According to PBE+D3(BJ), SbAsP2 (P1, triclinic) (+6.75% [010]/[100] shear strain) has a mean distance to the nearest neighbour of 2.419 Å, a shortest distance from Sb to its first shell of neighbours of 2.558 Å and a longest distance from Sb to its first shell of neighbours of 2.607 Å.

According to rVV10, orthorhombic GeS (Pnma) has a shear modulus (Hill average) of 18.97 GPa, a Young's modulus (Hill average) of 47.14 GPa and a Poisson's ratio (Hill average) of 0.242.

According to GGA-PBE, the lithium scandium cobalt hydride LiScCoH5 (P4/nmm, tetragonal) ((001)-plane biaxial strain: -1.5%) (remark: without LO-TO splitting) has a top optical phonon of 1835 cm⁻¹.

At the HSE06@PBE level, 2H-SiC (P63mc) (-1.5% uniaxial strain along [0001], other dimensions held) shows a calculated band gap of 3.27 eV. In the lab, unstrained SiC (2H, P63mc) shows a band gap of 3.2 eV.